baddeleyite-type hafnia, (V_O + V_O) complex, on the O site with 4 Hf neighbours at a mean 2.20 Å and the O site with 4 Hf neighbours at a mean 2.20 Å, net spin 0 μB at charge 0 and 1 μB at charge -1, in a metastable form at charge 0 by r2SCAN meta-GGA (remark: such values missed their lab check) → relaxation energy (charge 0, from the geometry of charge -1) 0.68 eV, Huang Rhys factor (charge 0, from the geometry of charge -1) 20, effective phonon energy (charge 0, along the 0/-1 configuration coordinate) 24 meV, relaxation energy (charge -1, from the geometry of charge 0) 0.64 eV, Huang Rhys factor (charge -1, from the geometry of charge 0) 18, effective phonon energy (charge -1, along the 0/-1 configuration coordinate) 24 meV
rutile SnO2 (P42/mnm), S on O's site, net spin 1 μB at charge +1 and 0 μB at charge 0 by HSE06 hybrid DFT (remark: one charge is never the lowest (negative U); such values missed their lab check) → relaxation energy (charge +1, from the geometry of charge 0) 0.83 eV, Huang Rhys factor (charge +1, from the geometry of charge 0) 27, effective phonon energy (charge +1, along the +1/0 configuration coordinate) 23 meV, relaxation energy (charge 0, from the geometry of charge +1) 0.87 eV, Huang Rhys factor (charge 0, from the geometry of charge +1) 31, effective phonon energy (charge 0, along the +1/0 configuration coordinate) 22 meV